{"compound": "Au2AgSn3In2 intermetallic", "space_group": "P-4m2", "method": "DFT (r2SCAN)", "remark": "without LO-TO splitting", "top optical phonon [cm⁻¹]": 117}
{"compound": "BaSrNb2O6", "space_group": "Fm-3m", "system": "at 7.5 GPa", "method": "PET-OMat-S (machine-learned potential)", "remark": "without LO-TO splitting", "top optical phonon [cm⁻¹]": 800}